According to r²SCAN+rVV10 shifted to the HSE06 gap, NaLiAg2I4 [I-4, #82] has a long-wavelength index of refraction of 1.92, an ε_inf of 3.69, an index of refraction n for 589 nm light of 1.99, a long-wavelength refractive-index anisotropy of 0.008, a birefringence Δn at 589 nm of 0.010 and an Abbe's number of 20.
According to r²SCAN+U, Rb3Tl3PuBr8 [R-3m, #166] has an on-site magnetic moment m_Pu of 5.58 μ_B.